Compound & Symmetry & Case & Functional & Density of states N(E) averaged over approximately EF ± 0.2 eV [states/eV per atom] & Strain energy Es [meV/atom] & Shear stress τ [GPa] \\
\hline
In2Ag3Sn2 & C2/m & +0.75% shear strain between [100] and [010] & DFT-PBE & 0.345 & -0.056 & 0.045 \\